{"compound": "W (tungsten)", "space_group": "Pm-3n", "system": "vacancy-trapped helium, the lowest of the inequivalent W sites", "method": "PBEsol on rescaled r2SCAN geometries", "remark": "not checked against measurements", "log10 of the vacancies per host atom needed to trap half of the He (100 °C)": -50.3, "log10 of the vacancies per host atom needed to trap half of the He (400 °C)": -27.5, "log10 of the vacancies per host atom needed to trap half of the He (800 °C)": -16.8}
{"compound": "Br-covered Ti(0001) (3.4 Br atoms per nm² on the terrace)", "system": "etch step *TiBr3 + *Br → TiBr4(g) (the Ti is an adatom, and takes Br from the terrace), 1.19 nm² cell", "method": "r2SCAN+rVV10", "remark": "not checked against measurements; r2SCAN+rVV10's magnetism here may be an artefact; the saddle may be that of another motion", "activation barrier (from an intermediate) [eV]": 0.39, "reverse barrier (from an intermediate) [eV]": 0.40, "overall barrier (largest rise from any state to a later one, desorption included) [eV]": 6.12}